{"formula": "Nb3As2P", "sg": "Imm2, orthorhombic", "case": "(0 1 0) surface, 10.2 Å thick film", "xc": "DFT (PBEsol)", "E_surf [J/m^2]": 2.80}
{"formula": "AuCuIn", "sg": "I4mm", "case": "(110) surface, 9.6 Å film", "xc": "optB88-vdW", "E_surf [J/m^2]": 0.75}
{"formula": "Y2BiTe", "sg": "R-3m, rhombohedral", "case": "(11-20) surface, 8.7 Å thick film", "xc": "SG4", "remark": "doubtful: it includes the strain energy of another functional's geometry", "E_surf [J/m^2]": 0.92}
{"formula": "NbPdZn2", "sg": "P4/mmm, tetragonal", "case": "(1 1 0) surface, 8.1 Å thick film", "xc": "PET-MAD-S 1.6 (machine-learned potential)", "E_surf [J/m^2]": 1.70}